Computed values

| crystal | symmetry | method | remark | result |
|---|---|---|---|---|
| CdFeIr2 | Fm-3m | PBEsol+SOC | - | D(E) averaged from about 0.2 eV below to about 0.2 eV above EF 0.541 states/eV per atom; max. atomic spin moment ms 3.129 μ_B; largest absolute orbital contribution to an atom's magnetic moment 0.113 μ_B |
| Ru2VO6 | P42/mnm | HSE06 | doubtful: it includes the strain energy of another functional's geometry | heat of formation -1.42 eV per atom |